Calculated properties

Formula  Symmetry  System  Theory  Displacement of Te from the lattice site [Å]
GaSb-I  -  Te dopant on a Sb site (Te_Sb), charge state +1  r²SCAN  0.00
zinc-blende GaAs  F-43m  Te on As's site, charge +1  r²SCAN  0.00